Calculated properties

an isolated pair of neutral C and P atoms, lowest electronic state found, the interaction energy over the bare nuclei's repulsion
functional: scalar-relativistic r²SCAN
remark: not checked against measurements
screening function (0.3 Å apart): 0.225
screening function (0.35 Å apart): 0.182
screening function (0.4 Å apart): 0.147
screening function (0.45 Å apart): 0.120
screening function (0.5 Å apart): 0.0993
screening function (0.6 Å apart): 0.0703